Computed values

Within r2SCAN, Ti2Si [#71] is found to have a ΔHf of -0.52 eV/atom. Within AM05, Mo2RhC [#194] (remark: doubtful: it includes the strain energy of another functional's geometry) is found to have a ΔHf of -0.09 eV/atom. KCaI3 [#63] was studied in r2SCAN, where its ΔHf equals -1.95 eV/atom. ZrNbC2 [#160] was studied in PET-OMat-S (machine-learned potential), where its ΔHf equals -0.49 eV/atom. Within SevenNet-0 (machine-learned potential), TiMoC2 [R3m] is found to have a ΔHf of -0.46 eV/atom. SrTa2O6 [#55] was studied in HSE06, where its ΔHf equals -3.10 eV/atom. Within MACE-MPA-0 (machine-learned potential), Ba2InO3Cl [P4/nmm] is found to have a ΔHf of -2.40 eV/atom. Within r²SCAN+D3(BJ)-ATM, CSbO3 [#166] is found to have a ΔHf of -1.21 eV/atom. NaAgC2 [#123] was studied in r2SCAN, where its ΔHf equals 0.30 eV/atom. Within LDA, Ca6Si2SO [C2/m] is found to have a ΔHf of -1.45 eV/atom. HgGaSe [P-6m2] was studied in LDA, where its ΔHf equals -0.24 eV/atom. Y3Au2Zn [P4/mmm] was studied in BLYP, where its ΔHf equals -0.80 eV/atom.